DFT results

formula & space group & method & net magnetization [μB per atom] \\
\hline
MnRh$_3$Sc$_2$ & P$\bar{3}$m1 & r2SCAN & 0.76 \\
Ir5Rh4Co & P4/mmm & HSE06 & 0.21 \\